DFT results

## Cr₃Nb₃N (space group #227)
r2SCAN results
saturation magnetization: 0.083 T
Fermi-level spin polarization: 42 %

## RuAg₂F₆ (space group #136)
r2SCAN results
saturation magnetization: 0.17 T